Simulation summary

MnRuCo3Ni3 (Amm2) by DFT (PBEsol) -> magnetic moment 1.00 μB per atom
Ni7Ga (I4/mmm), on the lattice of Fe7Ga by rMS-RPBEl -> magnetic moment 0.34 μB per atom
Li₂US₃ (No. 12) by DFT (PBEsol) -> magnetic moment 0.33 μB per atom
GdSn3 (P4/mmm), -1% uniaxial strain along [110] by hybrid DFT (HSE06) -> magnetic moment 0.00 μB per atom
MnPbSb₂O₈ (No. 65) by PBEsol+U -> magnetic moment 0.32 μB per atom
MnSiAl₂ (No. 139) by PBEsol+SOC -> magnetic moment 0.57 μB per atom
CrAu₃ (No. 194), ↑↓↑↓ spin order by BLYP -> magnetic moment 0.00 μB per atom
B20 MnSi (P213), +1% uniaxial strain along [001] by DFT (PBEsol) -> magnetic moment 0.46 μB per atom; vs lab value: unstrained MnSi (P213): saturation moment per atom 0.2 μB (magnetization measurement)
Rb2MnBr4 (Fmmm), +2% uniaxial strain along [001] by DFT (PBEsol) -> magnetic moment 0.00 μB per atom
Co₄Rh (No. 87), pressure: 4 GPa by PBEsol+SOC -> magnetic moment 1.46 μB per atom
Nb₃Mn₅Co₃Zn (No. 156), +1.5% strain along the [0001] axis, no transverse cell relaxation by DFT (PBEsol) -> magnetic moment 0.10 μB per atom
Mn₄Co₃Ni (No. 38), lattice fixed to that of Ti₄Co₃Ni by hybrid DFT (HSE06) -> magnetic moment 2.65 μB per atom
MnO₂ (No. 58) by SCAN -> magnetic moment 0.00 μB per atom
FePt₂Pd₆ (No. 12) by DFT (PBEsol) -> magnetic moment 0.55 μB per atom
CoPt2 (I4/mmm), on the lattice of CoCu2 by WC -> magnetic moment 0.69 μB per atom
Mn3Sn (P63/mmc), at 4 GPa by DFT (PBEsol) -> magnetic moment 1.22 μB per atom